First-principles data

| Crystal | Symmetry | Case | Method | Remark | Result |
|---|---|---|---|---|---|
| La2Si2Te | R-3m | - | DFT (PBEsol) | - | density of states within about 0.2 eV of the Fermi level 0.404 states/eV per atom; shear modulus (Hill average) 31.20 GPa; Young's modulus (Hill average) 81.77 GPa; elastic constant C11 101.5 GPa; elastic constant C12 57.71 GPa; elastic constant C13 50.10 GPa |
| AlB2-type zirconium diboride | P6/mmm | +3% [0001]/[1-100] shear strain | r2SCAN meta-GGA | - | density of states within about 0.2 eV of the Fermi level 0.104 states/eV per atom; Drude plasma energy (mean over directions) 4.562 eV; resistivity times mean free path, ρλ (mean over directions) 22.63 10⁻¹⁶ Ω m²; energy relative to the unstrained cell 7.369 meV/atom; shear stress 7.671 GPa |
| TiPt2S3Se3 | P3m1 | - | vdW-DF | - | density of states within about 0.2 eV of the Fermi level 0.115 states/eV per atom |
| Rb2CrBr4 | I4/mmm | - | vdW-DF-cx | - | density of states within about 0.2 eV of the Fermi level 0.132 states/eV per atom; spin polarisation near the Fermi level 100 %; largest spin moment on one atom 3.666 μB |
| Ru3Zn | P-6m2 | - | r2SCAN+SOC | - | density of states within about 0.2 eV of the Fermi level 0.558 states/eV per atom; mean Fermi velocity 5.184 10⁵ m/s |
| Rb2NaMgF6 | Fm-3m | - | mBEEF | doubtful: the average over energy may be far from the value at the Fermi level itself, and can even change the other way | density of states within about 0.2 eV of the Fermi level 1.658 states/eV per atom |
| TiNbRu3Ag | Amm2 | - | mTASK | - | density of states within about 0.2 eV of the Fermi level 0.535 states/eV per atom |
| Zr2CN | P63/mmc | on the lattice of Nb2CN | DFT (PBEsol) | - | density of states within about 0.2 eV of the Fermi level 0.350 states/eV per atom |